Computed values

With r2SCAN+U, we obtain for ErCrO3 (Pnma) (at 300 K) a lattice thermal conductivity within one 100 nm grain (a) of 5.2 W/(m K), a lattice thermal conductivity within one 100 nm grain (b) of 4.8 W/(m K) and a lattice thermal conductivity within one 100 nm grain (c) of 4.8 W/(m K).
Calculations on Cu2ScAlO4 (P-3m1) (T = 300 K) with r2SCAN meta-GGA yield a lattice thermal conductivity within one 100 nm grain (a) of 10 W/(m K), a lattice thermal conductivity within one 100 nm grain (b) of 10 W/(m K) and a lattice thermal conductivity within one 100 nm grain (c) of 13 W/(m K).
With r2SCAN meta-GGA, we obtain for Rh2UO6 (P42/mnm) (T = 600 K) a lattice thermal conductivity within one 100 nm grain (a) of 6.7 W/(m K), a lattice thermal conductivity within one 100 nm grain (b) of 6.7 W/(m K) and a lattice thermal conductivity within one 100 nm grain (c) of 7.1 W/(m K).
With r2SCAN+U, we obtain for Ca3MgFe2(CO3)6 (P-1) (T = 300 K) a lattice thermal conductivity within one 100 nm grain (a) of 3.6 W/(m K), a lattice thermal conductivity within one 100 nm grain (b) of 3.5 W/(m K) and a lattice thermal conductivity within one 100 nm grain (c) of 2.6 W/(m K).
With r2SCAN meta-GGA, we obtain for CuPtGaO4 (Imma) (T = 300 K) a lattice thermal conductivity within one 100 nm grain (a) of 4.5 W/(m K), a lattice thermal conductivity within one 100 nm grain (b) of 5.4 W/(m K) and a lattice thermal conductivity within one 100 nm grain (c) of 3.8 W/(m K).
Calculations on AgAuIn2O4 (P-6m2) (T = 600 K) with r2SCAN meta-GGA yield a lattice thermal conductivity within one 100 nm grain (a) of 5.5 W/(m K), a lattice thermal conductivity within one 100 nm grain (b) of 5.5 W/(m K) and a lattice thermal conductivity within one 100 nm grain (c) of 5.6 W/(m K).
Calculations on Hf2N2S (Immm) (T = 300 K) with r2SCAN meta-GGA yield a lattice thermal conductivity within one 100 nm grain (a) of 12 W/(m K), a lattice thermal conductivity within one 100 nm grain (b) of 11 W/(m K) and a lattice thermal conductivity within one 100 nm grain (c) of 3.6 W/(m K).
With r2SCAN+rVV10, we obtain for Cu2Ga2Te3S (C2) (T = 300 K) a lattice thermal conductivity within one 100 nm grain (a) of 3.6 W/(m K), a lattice thermal conductivity within one 100 nm grain (b) of 3.9 W/(m K) and a lattice thermal conductivity within one 100 nm grain (c) of 3.8 W/(m K).